Calculated properties

compound	system	functional	remark	shortest Al–N distance between the molecule and an inhibitor (Al in the molecule, N in the inhibitor) [Å]	z-position of the precursor Al relative to the top heavy atom of the undisturbed layer [Å]	net Bader charge of the adsorbed molecule [e]
amorphous SiO2 with 4.1 OH per nm²	trimethylaluminium adsorbed on a full inhibitor layer of bis(dimethylamino)dimethylsilane (bound by SiMe2(NMe2)2 + H* → SiC4H12N* + C2H7N; 2.1 per nm²), 1.45 nm² cell	r2SCAN+rVV10	one patch of a glass that a learned potential made; the slab has a lower form	2.09	1.8	0.00